Calculated properties

SevenNet-l3i5 (machine-learned potential) predicts that GeNi4Si3 in #6 has a lowest zone-center optical phonon frequency (negative if imaginary) of 121.5 cm-1.